{"formula": "trigonal BaMgPd₂Zn₂", "sg": "P-3m1, trigonal", "case": "(11-20)-plane biaxial strain: +0.5%", "xc": "PBEsol", "atomic volume [Å^3/atom]": 21}
{"formula": "tetragonal Cs₂POF₅", "sg": "I4mm, tetragonal", "xc": "r2SCAN", "m_e* [m_0]": 0.54}
{"formula": "tetragonal CdMgSSe", "sg": "P-4m2, tetragonal", "xc": "evGW0@r2SCAN", "computed minimum direct energy gap [eV]": 3.290}
{"formula": "trigonal Ti₂Ge₃C₅", "sg": "P3m1, trigonal", "xc": "PBEsol", "remark": "doubtful", "c-axis lattice thermal conductivity at 300 K [W/mK]": 37.33}